Relaxed structures from a DFT study of Ti on Pt's site at the 1/2⟨110⟩ edge dislocation in Pt (Fm-3m)

They can include metastable forms and reference structures, such as a clean host or a free molecule. Learned potentials proposed many of the starting structures, and made any amorphous part.

The defect in the dipole's cell (Pt743Ti), relaxed in PBEsol with the first 502 atoms held:
744
Lattice="43.3988 0 0 0.072 27.0599 2.4003 0 0 9.6012" pbc="T T T"
Pt 17.412 1.173 0.75
Pt 43.316 1.232 0.742
Pt 14.518 1.335 0.722
Pt 2.809 1.381 0.715
Pt 5.726 1.518 0.681
Pt 11.602 1.488 0.688
Pt 8.665 1.58 0.66
Pt 23.445 7.534 0.747
Pt 37.28 7.6 0.739
Pt 20.682 7.667 0.737
Pt 40.041 7.738 0.734
Pt 17.937 7.819 0.743
Pt 42.781 7.883 0.747
Pt 26.065 0.703 0.82
Pt 23.182 0.847 0.796
Pt 20.296 1.009 0.775
Pt 40.439 1.08 0.767
Pt 26.212 7.436 0.76
Pt 28.977 7.391 0.767
Pt 31.743 7.41 0.764
Pt 34.511 7.485 0.752
Pt 2.082 8.025 0.79
Pt 15.229 7.973 0.779
Pt 12.57 8.113 0.848
Pt 4.732 8.146 0.865
Pt 9.952 8.165 0.94
Pt 7.347 8.165 0.953
Pt 4.16 3.632 1.438
Pt 13.181 3.594 1.448
Pt 7.147 3.736 1.368
Pt 10.206 3.72 1.379
Pt 38.896 3.206 1.547
Pt 18.976 3.287 1.53
Pt 16.093 3.446 1.497
Pt 41.762 3.354 1.523
Pt 1.244 3.5 1.489
Pt 27.537 2.889 1.6
Pt 30.361 2.869 1.604
Pt 33.193 2.94 1.588
Pt 24.699 2.99 1.579
Pt 21.845 3.13 1.555
Pt 36.039 3.062 1.568
Pt 24.885 9.754 1.558
Pt 22.155 9.873 1.556
Pt 19.439 10.027 1.564
Pt 41.279 10.098 1.567
Pt 16.738 10.197 1.588
Pt 0.58 10.257 1.594
Pt 3.273 10.402 1.622
Pt 14.047 10.358 1.616
Pt 5.969 10.489 1.647
Pt 11.354 10.469 1.641
Pt 19.589 16.937 1.589
Pt 16.879 17.1 1.604
Pt 14.154 17.236 1.605
Pt 3.203 17.269 1.608
Pt 5.941 17.346 1.603
Pt 11.42 17.329 1.602
Pt 8.681 17.368 1.6
Pt 8.66 10.507 1.666
Pt 8.688 5.866 1.974
Pt 5.533 5.843 2.118
Pt 2.531 5.758 2.249
Pt 11.842 5.82 2.151
Pt 20.533 5.422 2.327
Pt 37.377 5.354 2.34
Pt 40.203 5.492 2.32
Pt 17.694 5.571 2.301
Pt 43.044 5.632 2.295
Pt 14.817 5.712 2.26
Pt 4.418 26.31 2.348
Pt 28.963 5.125 2.381
Pt 31.757 5.147 2.376
Pt 26.166 5.177 2.37
Pt 34.561 5.232 2.36
Pt 23.356 5.284 2.35
Pt 23.561 12.097 2.366
Pt 20.851 12.245 2.371
Pt 18.147 12.415 2.383
Pt 42.578 12.48 2.388
Pt 1.885 12.632 2.4
Pt 15.444 12.582 2.395
Pt 4.597 12.744 2.408
Pt 12.735 12.714 2.404
Pt 7.311 12.796 2.412
Pt 10.022 12.786 2.411
Pt 21.097 19.15 2.407
Pt 18.365 19.305 2.425
Pt 15.608 19.448 2.42
Pt 1.774 19.486 2.419
Pt 4.543 19.587 2.405
Pt 7.31 19.64 2.396
Pt 10.076 19.632 2.397
Pt 12.842 19.562 2.407
Pt 21.693 25.793 2.423
Pt 18.806 25.957 2.397
Pt 42.058 26.018 2.387
Pt 15.921 26.121 2.374
Pt 1.537 26.17 2.368
Pt 13.036 26.275 2.353
Pt 1.36 1.307 3.129
Pt 15.967 1.255 3.136
Pt 13.063 1.415 3.107
Pt 4.264 1.453 3.1
Pt 10.136 1.548 3.07
Pt 7.193 1.566 3.065
Pt 35.895 7.538 3.145
Pt 22.062 7.597 3.141
Pt 19.306 7.742 3.137
Pt 38.662 7.667 3.135
Pt 41.415 7.81 3.138
Pt 24.624 0.771 3.207
Pt 21.739 0.927 3.186
Pt 18.854 1.091 3.163
Pt 41.877 1.156 3.155
Pt 27.594 7.406 3.165
Pt 30.36 7.392 3.167
Pt 33.126 7.441 3.159
Pt 24.828 7.48 3.154
Pt 16.577 7.897 3.157
Pt 0.738 7.955 3.165
Pt 13.893 8.047 3.209
Pt 3.413 8.092 3.224
Pt 22.232 14.465 3.167
Pt 19.528 14.634 3.18
Pt 16.824 14.803 3.191
Pt 0.512 14.858 3.198
Pt 14.113 14.948 3.196
Pt 3.228 14.984 3.2
Pt 11.395 15.045 3.199
Pt 5.949 15.063 3.201
Pt 8.673 15.086 3.201
Pt 17.132 21.625 3.233
Pt 3.105 21.793 3.205
Pt 14.31 21.76 3.21
Pt 5.91 21.883 3.187
Pt 8.705 21.911 3.182
Pt 11.502 21.864 3.191
Pt 6.042 8.174 3.312
Pt 11.258 8.158 3.294
Pt 19.969 21.476 3.258
Pt 8.649 8.152 3.365
Pt 5.642 3.694 3.805
Pt 8.679 3.743 3.753
Pt 11.704 3.664 3.817
Pt 20.412 3.208 3.944
Pt 40.328 3.28 3.936
Pt 17.537 3.367 3.915
Pt 43.2 3.428 3.908
Pt 14.642 3.522 3.876
Pt 2.696 3.568 3.866
Pt 26.121 2.932 3.99
Pt 28.95 2.867 4.005
Pt 31.775 2.895 3.998
Pt 34.614 2.997 3.978
Pt 23.274 3.057 3.967
Pt 37.467 3.132 3.958
Pt 26.252 9.711 3.96
Pt 23.519 9.808 3.956
Pt 20.795 9.947 3.958
Pt 39.924 10.019 3.959
Pt 18.087 10.111 3.975
Pt 42.631 10.178 3.98
Pt 1.927 10.334 4.009
Pt 15.392 10.281 4.002
Pt 12.701 10.422 4.028
Pt 4.62 10.455 4.034
Pt 20.938 16.852 3.976
Pt 18.236 17.021 3.999
Pt 1.836 17.214 4.011
Pt 15.518 17.173 4.006
Pt 4.572 17.314 4.006
Pt 12.788 17.289 4.004
Pt 7.311 17.365 4.002
Pt 10.051 17.356 4.001
Pt 18.685 23.761 4.029
Pt 15.818 23.917 4.005
Pt 1.624 23.961 3.997
Pt 4.471 24.086 3.977
Pt 12.964 24.055 3.982
Pt 7.304 24.162 3.959
Pt 10.127 24.151 3.961
Pt 7.317 10.505 4.061
Pt 10.005 10.495 4.056
Pt 21.567 23.601 4.061
Pt 7.119 5.864 4.41
Pt 10.266 5.852 4.442
Pt 4.008 5.808 4.603
Pt 13.348 5.773 4.622
Pt 21.946 5.351 4.739
Pt 38.789 5.422 4.731
Pt 19.116 5.496 4.715
Pt 16.263 5.643 4.684
Pt 41.62 5.563 4.709
Pt 1.079 5.698 4.677
Pt 11.596 26.341 4.74
Pt 5.856 26.368 4.736
Pt 8.725 26.417 4.723
Pt 27.565 5.142 4.778
Pt 30.359 5.126 4.781
Pt 24.762 5.225 4.761
Pt 33.158 5.183 4.77
Pt 35.968 5.289 4.751
Pt 22.205 12.166 4.768
Pt 19.498 12.329 4.777
Pt 16.796 12.501 4.79
Pt 0.532 12.559 4.795
Pt 3.24 12.694 4.805
Pt 14.09 12.654 4.8
Pt 5.954 12.777 4.811
Pt 8.666 12.799 4.812
Pt 11.379 12.758 4.808
Pt 19.736 19.228 4.82
Pt 16.989 19.379 4.824
Pt 3.159 19.541 4.813
Pt 14.225 19.51 4.814
Pt 5.927 19.62 4.8
Pt 8.693 19.644 4.795
Pt 11.458 19.604 4.801
Pt 23.141 25.712 4.838
Pt 20.248 25.875 4.81
Pt 17.364 26.039 4.785
Pt 0.098 26.094 4.778
Pt 2.978 26.243 4.759
Pt 14.478 26.2 4.764
Pt 43.316 1.232 5.543
Pt 14.518 1.335 5.522
Pt 2.809 1.381 5.516
Pt 5.725 1.518 5.482
Pt 11.602 1.488 5.488
Pt 8.665 1.58 5.461
Pt 23.445 7.534 5.547
Pt 37.28 7.6 5.54
Pt 20.682 7.667 5.538
Pt 40.041 7.738 5.535
Pt 17.937 7.819 5.544
Pt 42.781 7.883 5.548
Pt 26.065 0.703 5.62
Pt 23.182 0.847 5.596
Pt 20.296 1.009 5.575
Pt 40.439 1.08 5.568
Pt 17.412 1.173 5.55
Pt 26.212 7.436 5.561
Pt 28.977 7.391 5.568
Pt 31.743 7.41 5.564
Pt 34.511 7.485 5.552
Pt 2.082 8.025 5.591
Pt 15.229 7.973 5.579
Pt 12.57 8.113 5.649
Pt 20.88 14.547 5.573
Pt 18.177 14.72 5.586
Pt 1.869 14.926 5.6
Pt 15.47 14.881 5.594
Pt 4.588 15.03 5.601
Pt 12.755 15.003 5.598
Pt 7.311 15.082 5.602
Pt 10.034 15.073 5.6
Pt 18.548 21.551 5.645
Pt 1.698 21.734 5.615
Pt 15.719 21.695 5.622
Pt 4.509 21.844 5.595
Pt 12.904 21.818 5.6
Pt 7.308 21.906 5.583
Pt 10.102 21.896 5.585
Pt 4.732 8.146 5.665
Pt 9.952 8.165 5.741
Pt 21.398 21.403 5.675
Pt 7.347 8.165 5.753
Pt 4.16 3.632 6.238
Pt 13.181 3.594 6.249
Pt 7.147 3.735 6.168
Pt 10.206 3.72 6.18
Pt 38.896 3.205 6.348
Pt 18.976 3.287 6.331
Pt 16.093 3.446 6.298
Pt 41.762 3.354 6.324
Pt 1.244 3.5 6.29
Pt 27.537 2.889 6.4
Pt 30.361 2.869 6.405
Pt 33.193 2.94 6.389
Pt 24.699 2.99 6.379
Pt 21.845 3.13 6.356
Pt 36.039 3.062 6.368
Pt 24.885 9.754 6.358
Pt 22.155 9.873 6.356
Pt 19.439 10.027 6.365
Pt 41.279 10.098 6.368
Pt 16.738 10.197 6.388
Pt 0.58 10.257 6.395
Pt 3.273 10.402 6.422
Pt 14.048 10.358 6.416
Pt 5.969 10.489 6.448
Pt 11.354 10.469 6.441
Pt 19.589 16.937 6.389
Pt 16.879 17.1 6.404
Pt 14.154 17.236 6.406
Pt 3.203 17.269 6.409
Pt 5.941 17.346 6.404
Pt 11.42 17.329 6.403
Pt 8.681 17.368 6.401
Pt 20.124 23.681 6.444
Pt 17.25 23.84 6.417
Pt 0.196 23.89 6.408
Pt 3.049 24.027 6.387
Pt 14.389 23.989 6.393
Pt 5.89 24.133 6.367
Pt 11.543 24.111 6.371
Pt 8.715 24.169 6.358
Pt 8.66 10.507 6.466
Pt 8.688 5.866 6.775
Pt 5.533 5.843 6.918
Pt 2.531 5.758 7.05
Pt 11.842 5.82 6.951
Pt 20.533 5.422 7.128
Pt 37.377 5.354 7.141
Pt 40.203 5.492 7.121
Pt 17.694 5.571 7.102
Pt 43.044 5.632 7.095
Pt 14.817 5.712 7.061
Pt 4.418 26.31 7.148
Pt 7.292 26.408 7.126
Pt 10.159 26.393 7.129
Pt 28.963 5.125 7.181
Pt 31.757 5.147 7.177
Pt 26.166 5.177 7.171
Pt 34.561 5.232 7.161
Pt 23.356 5.284 7.151
Pt 23.561 12.097 7.166
Pt 20.851 12.245 7.172
Pt 18.147 12.415 7.183
Pt 42.578 12.48 7.188
Pt 1.885 12.632 7.2
Pt 15.444 12.582 7.196
Pt 4.597 12.744 7.208
Pt 12.735 12.714 7.205
Pt 7.311 12.796 7.213
Pt 10.022 12.786 7.211
Pt 21.097 19.15 7.208
Pt 18.365 19.305 7.225
Pt 15.608 19.448 7.22
Pt 1.774 19.486 7.22
Pt 4.543 19.587 7.206
Pt 7.31 19.64 7.197
Pt 10.076 19.632 7.197
Pt 12.842 19.562 7.208
Pt 21.693 25.793 7.224
Pt 18.806 25.957 7.197
Pt 42.058 26.018 7.188
Pt 15.921 26.121 7.175
Pt 1.537 26.17 7.169
Pt 13.036 26.275 7.153
Pt 1.36 1.307 7.93
Pt 15.967 1.255 7.937
Pt 13.063 1.415 7.907
Pt 4.264 1.453 7.901
Pt 10.136 1.548 7.87
Pt 7.193 1.566 7.866
Pt 35.895 7.538 7.946
Pt 22.062 7.597 7.942
Pt 19.306 7.742 7.938
Pt 38.662 7.667 7.936
Pt 41.415 7.81 7.938
Pt 24.624 0.771 8.008
Pt 21.739 0.927 7.986
Pt 18.854 1.091 7.963
Pt 41.877 1.156 7.956
Pt 27.594 7.406 7.965
Pt 30.36 7.392 7.967
Pt 33.126 7.441 7.959
Pt 24.828 7.48 7.954
Pt 16.577 7.897 7.957
Pt 0.738 7.955 7.966
Pt 13.893 8.047 8.01
Pt 3.413 8.092 8.025
Pt 22.232 14.465 7.968
Pt 19.528 14.634 7.98
Pt 16.824 14.803 7.991
Pt 0.512 14.858 7.998
Pt 14.113 14.948 7.997
Pt 3.228 14.984 8.001
Pt 11.395 15.045 7.999
Pt 5.949 15.063 8.002
Pt 8.673 15.086 8.002
Pt 17.132 21.625 8.033
Pt 3.105 21.793 8.005
Pt 14.31 21.76 8.011
Pt 5.91 21.883 7.988
Pt 8.705 21.911 7.982
Pt 11.502 21.864 7.991
Pt 6.042 8.174 8.112
Pt 11.258 8.158 8.095
Pt 19.969 21.476 8.059
Pt 8.649 8.152 8.166
Pt 5.642 3.694 8.605
Pt 8.679 3.743 8.554
Pt 11.704 3.664 8.617
Pt 20.412 3.208 8.744
Pt 40.328 3.28 8.737
Pt 17.537 3.367 8.716
Pt 43.2 3.428 8.709
Pt 14.642 3.523 8.676
Pt 2.696 3.568 8.667
Pt 26.121 2.932 8.791
Pt 28.95 2.867 8.806
Pt 31.775 2.895 8.799
Pt 34.614 2.997 8.779
Pt 23.274 3.057 8.768
Pt 37.467 3.132 8.758
Pt 26.252 9.711 8.76
Pt 23.519 9.808 8.757
Pt 20.795 9.947 8.759
Pt 39.924 10.019 8.759
Pt 18.087 10.111 8.775
Pt 42.631 10.178 8.78
Pt 1.927 10.334 8.809
Pt 15.392 10.281 8.803
Pt 12.701 10.422 8.828
Pt 4.62 10.455 8.834
Pt 20.938 16.852 8.777
Pt 18.236 17.021 8.799
Pt 1.836 17.214 8.811
Pt 15.518 17.173 8.807
Pt 4.572 17.314 8.806
Pt 12.788 17.289 8.805
Pt 7.311 17.365 8.802
Pt 10.051 17.356 8.802
Pt 18.685 23.761 8.83
Pt 15.818 23.917 8.805
Pt 1.624 23.961 8.798
Pt 4.471 24.086 8.777
Pt 12.964 24.055 8.782
Pt 7.304 24.162 8.76
Pt 10.127 24.151 8.762
Pt 7.317 10.505 8.862
Pt 10.005 10.495 8.857
Pt 21.567 23.601 8.862
Pt 7.119 5.864 9.211
Pt 10.266 5.852 9.242
Pt 4.008 5.808 9.403
Pt 13.348 5.773 9.423
Pt 21.946 5.351 9.539
Pt 38.789 5.422 9.531
Pt 19.116 5.496 9.516
Pt 16.263 5.643 9.485
Pt 41.62 5.563 9.51
Pt 1.079 5.698 9.477
Pt 11.596 26.341 9.541
Pt 5.856 26.368 9.536
Pt 8.725 26.417 9.523
Pt 27.565 5.142 9.578
Pt 30.359 5.126 9.581
Pt 24.762 5.225 9.562
Pt 33.158 5.183 9.57
Pt 35.968 5.289 9.551
Pt 22.205 12.166 9.569
Pt 19.498 12.329 9.577
Pt 16.796 12.501 9.59
Pt 0.532 12.559 9.595
Pt 3.24 12.694 9.605
Pt 14.09 12.654 9.601
Pt 5.954 12.777 9.611
Pt 8.666 12.799 9.613
Pt 11.379 12.758 9.609
Pt 19.736 19.228 9.62
Pt 16.989 19.379 9.625
Pt 3.159 19.541 9.613
Pt 14.225 19.51 9.614
Pt 5.927 19.62 9.6
Pt 8.693 19.644 9.596
Pt 11.458 19.604 9.602
Pt 23.141 25.712 9.638
Pt 20.248 25.875 9.61
Pt 17.364 26.039 9.586
Pt 0.098 26.094 9.578
Pt 2.978 26.243 9.559
Pt 14.478 26.2 9.565
Pt 20.88 14.547 10.374
Pt 18.177 14.72 10.386
Pt 1.869 14.926 10.4
Pt 15.47 14.881 10.395
Pt 4.588 15.03 10.401
Pt 12.755 15.003 10.398
Pt 7.311 15.082 10.402
Pt 10.034 15.073 10.401
Pt 18.548 21.551 10.445
Pt 1.698 21.734 10.415
Pt 15.719 21.695 10.422
Pt 4.509 21.844 10.396
Pt 12.904 21.818 10.4
Pt 7.308 21.906 10.383
Pt 10.102 21.896 10.385
Pt 21.398 21.403 10.475
Pt 20.124 23.681 11.244
Pt 17.25 23.84 11.217
Pt 0.196 23.89 11.208
Pt 3.049 24.027 11.188
Pt 14.389 23.989 11.194
Pt 5.89 24.133 11.167
Pt 11.543 24.111 11.171
Pt 8.715 24.169 11.158
Pt 7.292 26.408 11.927
Pt 10.159 26.393 11.93
Pt 28.935 0.623 0.841
Pt 31.807 0.657 0.829
Pt 34.682 0.777 0.807
Pt 37.561 0.925 0.788
Pt 27.668 16.545 1.508
Pt 30.353 16.542 1.494
Pt 24.974 16.623 1.535
Pt 33.051 16.622 1.494
Pt 35.755 16.692 1.546
Pt 27.622 9.683 1.561
Pt 30.362 9.672 1.561
Pt 33.1 9.72 1.557
Pt 35.835 9.814 1.553
Pt 38.564 9.944 1.553
Pt 22.285 16.767 1.562
Pt 38.449 16.841 1.579
Pt 41.152 17.003 1.601
Pt 0.472 17.149 1.611
Pt 29.047 18.882 2.191
Pt 31.661 18.875 2.187
Pt 26.432 18.885 2.276
Pt 34.266 18.927 2.303
Pt 26.28 11.997 2.362
Pt 29.003 11.954 2.359
Pt 31.726 11.975 2.36
Pt 34.445 12.047 2.361
Pt 37.162 12.165 2.363
Pt 39.872 12.319 2.372
Pt 23.787 19 2.361
Pt 36.939 19.065 2.373
Pt 39.66 19.213 2.421
Pt 42.41 19.358 2.431
Pt 36.302 25.715 2.439
Pt 39.182 25.863 2.411
Pt 27.513 25.501 2.496
Pt 30.459 25.471 2.503
Pt 24.593 25.633 2.454
Pt 33.397 25.563 2.468
Pt 30.367 14.241 3.145
Pt 27.654 14.255 3.149
Pt 27.502 0.649 3.233
Pt 30.373 0.622 3.238
Pt 33.245 0.712 3.22
Pt 36.121 0.85 3.198
Pt 39 1.003 3.179
Pt 24.941 14.331 3.157
Pt 33.078 14.282 3.153
Pt 35.788 14.389 3.159
Pt 38.495 14.541 3.173
Pt 41.201 14.704 3.187
Pt 40.856 21.531 3.248
Pt 0.287 21.671 3.227
Pt 35.114 21.248 3.311
Pt 22.842 21.333 3.298
Pt 38.01 21.385 3.269
Pt 25.807 21.221 3.4
Pt 32.066 21.176 3.502
Pt 28.952 21.164 3.594
Pt 29.017 16.53 3.896
Pt 31.709 16.547 3.89
Pt 26.323 16.574 3.924
Pt 34.405 16.622 3.92
Pt 23.63 16.689 3.949
Pt 28.991 9.667 3.961
Pt 31.731 9.683 3.959
Pt 34.469 9.755 3.955
Pt 37.202 9.872 3.951
Pt 37.098 16.762 3.964
Pt 39.796 16.925 3.993
Pt 42.508 17.08 4.009
Pt 39.288 23.665 4.045
Pt 42.161 23.817 4.019
Pt 33.497 23.375 4.131
Pt 24.476 23.451 4.111
Pt 36.405 23.511 4.075
Pt 27.443 23.323 4.182
Pt 30.495 23.3 4.21
Pt 27.736 18.863 4.636
Pt 30.335 18.862 4.602
Pt 25.114 18.932 4.723
Pt 32.961 18.869 4.675
Pt 30.364 11.948 4.76
Pt 24.919 12.041 4.763
Pt 27.64 11.965 4.759
Pt 33.086 11.989 4.768
Pt 35.804 12.094 4.763
Pt 38.518 12.238 4.766
Pt 41.225 12.4 4.78
Pt 35.617 18.984 4.758
Pt 22.449 19.073 4.789
Pt 38.295 19.139 4.813
Pt 41.026 19.287 4.83
Pt 0.389 19.425 4.826
Pt 37.739 25.787 4.827
Pt 40.618 25.94 4.8
Pt 28.991 25.461 4.904
Pt 31.938 25.507 4.881
Pt 26.053 25.559 4.875
Pt 34.848 25.634 4.853
Pt 29.009 14.232 5.547
Pt 31.722 14.25 5.547
Pt 28.938 0.62 5.639
Pt 31.805 0.657 5.631
Pt 34.679 0.776 5.608
Pt 37.56 0.925 5.588
Pt 26.297 14.284 5.553
Pt 34.434 14.329 5.555
Pt 23.586 14.392 5.562
Pt 37.142 14.458 5.567
Pt 39.847 14.623 5.58
Pt 42.555 14.783 5.593
Pt 42.271 21.602 5.636
Pt 24.306 21.27 5.734
Pt 36.563 21.318 5.698
Pt 39.431 21.46 5.662
Pt 33.626 21.201 5.79
Pt 27.367 21.185 5.901
Pt 30.527 21.151 5.978
Pt 27.676 16.54 6.312
Pt 30.367 16.523 6.294
Pt 24.978 16.623 6.337
Pt 33.059 16.573 6.308
Pt 27.621 9.68 6.361
Pt 30.362 9.665 6.362
Pt 33.1 9.715 6.362
Pt 35.834 9.808 6.354
Pt 38.565 9.94 6.353
Pt 35.749 16.685 6.352
Pt 22.285 16.767 6.362
Pt 38.442 16.844 6.382
Pt 41.148 17.004 6.403
Pt 0.471 17.149 6.411
Pt 40.726 23.742 6.431
Pt 25.952 23.382 6.543
Pt 34.947 23.447 6.507
Pt 23.017 23.523 6.484
Pt 37.844 23.59 6.461
Pt 28.974 23.29 6.604
Pt 32.011 23.322 6.57
Pt 31.667 18.849 7.046
Pt 29.05 18.864 7.018
Pt 26.433 18.881 7.081
Pt 28.998 11.938 7.157
Pt 26.278 11.995 7.162
Pt 31.725 11.97 7.164
Pt 34.446 12.049 7.167
Pt 37.167 12.15 7.161
Pt 39.873 12.318 7.173
Pt 34.269 18.928 7.154
Pt 23.789 18.999 7.159
Pt 36.94 19.068 7.205
Pt 39.658 19.214 7.229
Pt 42.41 19.357 7.227
Pt 36.29 25.711 7.24
Pt 39.178 25.863 7.212
Pt 27.524 25.495 7.29
Pt 30.466 25.462 7.3
Pt 24.595 25.632 7.254
Pt 33.385 25.56 7.273
Pt 27.654 14.249 7.949
Pt 30.362 14.23 7.943
Pt 30.37 0.626 8.039
Pt 27.5 0.653 8.033
Pt 33.243 0.711 8.019
Pt 36.119 0.849 7.996
Pt 38.999 1.002 7.978
Pt 24.941 14.33 7.957
Pt 33.077 14.314 7.953
Pt 35.792 14.386 7.958
Pt 38.494 14.538 7.972
Pt 41.201 14.703 7.987
Pt 40.861 21.531 8.047
Pt 0.289 21.67 8.025
Pt 22.842 21.333 8.099
Pt 35.074 21.279 8.139
Pt 38.005 21.391 8.078
Pt 25.803 21.221 8.197
Pt 32.007 21.137 8.339
Pt 28.931 21.167 8.374
Pt 29.026 16.53 8.7
Pt 26.326 16.571 8.723
Pt 31.717 16.591 8.71
Pt 23.63 16.687 8.748
Pt 34.39 16.679 8.737
Pt 28.992 9.666 8.764
Pt 31.731 9.688 8.763
Pt 34.468 9.763 8.758
Pt 37.201 9.872 8.754
Pt 37.09 16.767 8.767
Pt 39.796 16.922 8.793
Pt 42.51 17.076 8.808
Pt 39.293 23.665 8.843
Pt 42.163 23.817 8.818
Pt 33.458 23.363 8.948
Pt 24.477 23.452 8.911
Pt 36.401 23.518 8.878
Pt 27.444 23.326 8.978
Pt 30.478 23.305 9.016
Pt 27.734 18.863 9.436
Pt 30.402 18.893 9.397
Pt 25.108 18.932 9.524
Ti 32.984 18.856 9.475
Pt 24.92 12.04 9.565
Pt 27.642 11.966 9.561
Pt 30.365 11.958 9.561
Pt 33.086 12.017 9.563
Pt 35.804 12.106 9.564
Pt 38.517 12.238 9.567
Pt 41.225 12.399 9.581
Pt 35.556 19.012 9.562
Pt 22.451 19.073 9.589
Pt 38.308 19.137 9.613
Pt 41.046 19.286 9.629
Pt 0.393 19.424 9.626
Pt 37.737 25.786 9.624
Pt 40.618 25.94 9.599
Pt 28.982 25.469 9.707
Pt 31.927 25.504 9.692
Pt 26.054 25.559 9.672
Pt 34.838 25.629 9.652
Pt 29.011 14.242 10.347
Pt 31.723 14.281 10.345
Pt 26.297 14.283 10.353
Pt 23.586 14.391 10.363
Pt 34.432 14.359 10.353
Pt 37.143 14.463 10.365
Pt 39.849 14.62 10.38
Pt 42.555 14.782 10.394
Pt 42.277 21.604 10.438
Pt 24.309 21.273 10.537
Pt 36.568 21.323 10.485
Pt 39.444 21.459 10.456
Pt 33.551 21.167 10.601
Pt 27.365 21.188 10.7
Pt 30.478 21.179 10.792
Pt 40.729 23.742 11.232
Pt 25.949 23.383 11.345
Pt 34.963 23.447 11.297
Pt 23.016 23.524 11.284
Pt 37.855 23.589 11.258
Pt 28.951 23.305 11.42
Pt 31.997 23.331 11.383
